DFT results

* amorphous SiO₂ with 4.1 OH/nm², reaction O-H* + CCTBA → O-Co2(CO)6(C6H10·H)* (CCTBA = dicobalt hexacarbonyl tert-butylacetylene), surface cell area 1.45 nm²: ωB97M-V//r2SCAN+rVV10 (remark: r2SCAN+rVV10 missed its lab check on barriers; its electronic state is in doubt; one patch of a glass that a learned potential made; the reference surface relaxed to a lower form; the slab has a lower form) ΔE‡ relative to the separated reactants 0.09 eV
* amorphous Si₃N₄ with surface densities of 4.3 NH₂ and 4.3 NH per nm², reaction N-[C2H6ClSi]* + Hf(NMe2)4 → N-Hf(NMe2)3* + [C2H6ClSi]NMe2 (Hf(NMe2)4 = tetrakis(dimethylamido)hafnium) at a full inhibitor layer of dichlorodimethylsilane (bound by SiMe2Cl2 + H* → SiC2H6Cl* + HCl; 2.6 per nm²), less one molecule per cell,, surface cell area 1.16 nm²: r2SCAN+rVV10 (remark: not checked against measurements; a higher saddle may lie on the way; an unconfirmed saddle; its edge-sharing tetrahedra may be unusually reactive; one patch of a glass that a learned potential made; the slab has a lower form) ΔE‡ relative to the separated reactants 2.04 eV, activation barrier from the adsorbed state 2.94 eV
* pristine W(110), reaction Mo(PhEt)2 → C16H19Mo* + H* (by C-H scission; Mo(PhEt)2 = bis(ethylbenzene)molybdenum) at a full inhibitor layer of 3-hexyne (bound by hexyne → C6H9* + ½ H2; 3.4 per nm²), less one molecule per cell,, surface cell area 1.48 nm²: rev-vdW-DF2//r2SCAN+rVV10 (remark: not checked against measurements; a structure isn't fully relaxed) ΔE‡ relative to the separated reactants -0.01 eV, inhibitor-induced shift in transition-state energy (inhibited minus uninhibited surface, each at its best site) 3.23 eV, ΔE, separated reactants → adsorbed products -1.00 eV
* pristine Ru(0001), reaction [C6H5N]H* + Hf(NEtMe)4 → [C6H5N]Hf(NEtMe)3* + HNEtMe (Hf(NEtMe)4 = tetrakis(ethylmethylamido)hafnium) at a full inhibitor layer of aniline (bound by aniline → C6H6N* + ½ H2; 1.9 per nm²), surface cell area 1.57 nm²: rev-vdW-DF2//r2SCAN+rVV10 (remark: not checked against measurements) ΔE‡ relative to the separated reactants -0.33 eV, activation barrier from the adsorbed state 0.68 eV, ΔE, separated reactants → adsorbed products -1.28 eV, reaction energy from the separated reactants to the separated products -0.70 eV